DFT results

| Formula | Space group | Theory | Mean interatomic distance between zinc and its 11 nearest neighbouring atoms [Å] |
|---|---|---|---|
| MnZn4Ga8 | #71 | DFT (r2SCAN) | 2.782 |